Simulation summary

formula; symmetry; method; remark; formation energy [eV per atom]
TaOBr₂I; C2/m, monoclinic; SevenNet-l3i5+D3(BJ) (machine-learned potential); -; -1.53
InRh₄ZrMg₂; P4/mmm, tetragonal; r2SCAN; -; -0.76
AlRuMo; I4mm, tetragonal; MS2; -; -0.37
HgCdC₄N₄Se₃S; P1, triclinic; r2SCAN+D3(BJ)-ATM; doubtful: it includes the strain energy of another functional's geometry; 0.19
AlGaInBAsN₃; P1, triclinic; r2SCAN; -; -0.32
SnHfS₂Te₂; P3m1, trigonal; HSE06; doubtful: it includes the strain energy of another functional's geometry; -0.76
Rb2ZrCl6; P-3m1; r2SCAN; -; -2.28
1T-germanium ditelluride; -; rVV10; -; 0.03
In₄NiCuAg₆; Cm, monoclinic; PBEsol; -; -0.02
SnNi₂Y₂; Immm, orthorhombic; SOGGA; doubtful: it includes the strain energy of another functional's geometry; -0.62
SrCaGa; P4/nmm; PBEsol; -; -0.27
Al₂CuSc₃; P4/mmm, tetragonal; LDA; -; -0.42
AlSc₆N₇; R-3, rhombohedral; r2SCAN; -; -2.03
SnCuAg₂; P4/mmm, tetragonal; PBEsol; -; 0.03
TaNaN₂; I-42d, tetragonal; PET-MAD-S 1.6 (machine-learned potential); -; -1.11
Ag2InAlO2Se2; P1; r2SCAN; -; -1.05
Nb₂ZrC; Cmmm, orthorhombic; PET-OMat-S (machine-learned potential); -; -0.39
HgMg3S4; R3m; r2SCAN+SOC; -; -1.31
IrNbTi₂; P4₂/mmc, tetragonal; MS-PBEl; doubtful: it includes the strain energy of another functional's geometry; -0.57
Ac₂SH₄; R-3m, rhombohedral; LDA; -; -1.16
Ge₂BiSbSe₆; R3, rhombohedral; MACE-MPA-0+D3(BJ) (machine-learned potential); -; -0.31
Ca6Mg2O; Fm-3m; r2SCAN+D4; doubtful: it includes the strain energy of another functional's geometry; -0.69
Al₃Ga₂P₂Sb₃; R3m, rhombohedral; PET-MAD-S 1.6 (machine-learned potential); -; -0.34
Rb2MgThSe4; P2/m; PET-OMat-S (machine-learned potential); -; -1.45
SnCs₂Br₄I₂; I4/mmm, tetragonal; LDA; -; -1.50
Au₅Ni; Cmmm, orthorhombic; HSE06; -; 0.08
MnCuYGe₂; I-4m2, tetragonal; MACE-MPA-0 (machine-learned potential); -; -0.48
AlGaInBN₄; I-4, tetragonal; r2SCAN; -; -0.65
Zn₄Pd₄CaBa; Cmmm, orthorhombic; MACE-MPA-0 (machine-learned potential); -; -0.52
MgHgZnSe3; Pmm2; PET-OMat-S (machine-learned potential); -; -0.70
Cd₇MgC₄; P-43m, cubic; PBEsol; -; 0.99
MoWTaN₃; R3, rhombohedral; LAK; -; -0.56